DFT results

Within HSE06, the (11-20) facet of S1 Se1 Tl1 Y1 [P6<sub>3</sub>mc, no. 186] (8.0 Å thick) is found to have a mean distance to the nearest neighbour of 2.760 Å, a distance between the film's outermost nuclei of 7.107 Å and a shortest distance between two atoms of 2.563 Å. Within WC, the (100) surface of RbMgBi [P4/nmm] (9.9 Å film) is found to have an ionization energy of 3.25 eV. Within HSE06, the (11-20) facet of S3 Sc2 Y1 [P-3m1, no. 164] (5.6 Å thick) is found to have a work function of 2.54 eV. Within r2SCAN+rVV10, Ni substituting for Cu in Pd5AuCu2 [I4/mmm] (1 in 8) is found to have a density of states within about 0.4 eV of the Fermi level of 0.848 states/eV per atom, a spin polarisation near the Fermi level of -9.08 % and a largest spin moment on one atom of 1.147 μB. The (010) facet of Ag2 Au3 Cu1 In2 [Cm, no. 8] (7.5 Å thick) was studied in HSE06, where its calculated band gap equals 0.00 eV. The (010) facet of In2 Te1 [Cmcm, no. 63] (12.9 Å thick) was studied in r2SCAN, where its work function equals 4.48 eV. Within WC, Al1 Sc1 Te3 [R-3, no. 148] is found to have a volume of 27.6 Å³ per atom. Mo2 Se6 V1 [Cm, no. 8] was studied in r2SCAN, where its density of states within about 0.4 eV of the Fermi level equals 0.240 states/eV per atom, its spin polarisation near the Fermi level equals -23.93 % and its largest spin moment on one atom equals 0.824 μB. Zn2SnTe4 [Fmm2] was studied in PBEsol, where its volume equals 31.0 Å³ per atom. Within r2SCAN, Ca2RuZn6 [P-3m1] is found to have a calculated band gap of 0.00 eV. S at the P position (next to 1 Al and 3 Ga) in Al1 Ga7 N6 P2 [Cm, no. 8] (1 out of 4) was studied in r2SCAN+SOC (remark: doubtful: it includes the strain energy of another functional's geometry), where its substitution energy equals 0.01 eV. Within r2SCAN+rVV10, Zn at the Al position in Al1 B2 N3 [P6<sub>3</sub>mc, no. 186] (12.5% Zn-doped) (remark: doubtful) is found to have a net spin moment of the cell of 0.360 μB and a largest spin moment on one atom of 0.071 μB. Within r2SCAN+D3(BJ)+SOC, a 2D slab of H2 I1 La1 [P-3m1, no. 164] (2-layer) is found to have a cleavage energy of 0.25 J/m². Within LDA, Ca3 N1 Zn1 [Pm-3m, no. 221] is found to have a volume of 21.6 Å³ per atom. Within PET-OMat-S (machine-learned potential), Ru4Al5Ge [Cmmm] is found to have a bulk modulus of 177 GPa. Within HSE06, Pd3AuBi2Sb6 [R-3] is found to have a density of states within about 0.4 eV of the Fermi level of 0.347 states/eV per atom. Within r2SCAN, Mo substituting for W (site 1 of 2) in Mn3WO6 [R-3] (1 in 4) (remark: not the ground state) is found to have a calculated widest gap near the Fermi level of 0.731 eV and a calculated gap between filled and empty levels of 0.731 eV. Within PBEsol, Ag3 Br2 Cl3 [Cm, no. 8] is found to have a volume of 24.6 Å³ per atom. Within HSE06, Cl1 N2 Sr2 [C2/c, no. 15] (remark: doubtful: it includes the strain energy of another functional's geometry) is found to have a formation energy of -1.15 eV per atom. Hf3 Se6 Te2 Zr1 [P2/m, no. 10] was studied in r2SCAN+D3(BJ)-ATM, where its density of states within about 0.4 eV of the Fermi level equals 0.126 states/eV per atom. N6 O1 P4 [Pnnm, no. 58] was studied in PBEsol, where its volume equals 13.2 Å³ per atom. Within rVV10, TaW2SnS8 [Cm] is found to have a volume of 20.3 Å³ per atom. Ga4 Mn7 Ni1 V4 [P-43m, no. 215] was studied in PBEsol (remark: doubtful), where its volume equals 11.7 Å³ per atom. Within r2SCAN, Mo3 Nb2 Si10 [Fmmm, no. 69] is found to have a calculated band gap of 0.00 eV.